Calculated properties

Crystal  Space group  Theory  Formation energy referenced to the F-43m phases of CdTe and ZnTe [meV/atom]
ordered Zn0.5Cd0.5Te  P-4m2, tetragonal  PBE+D3  9.676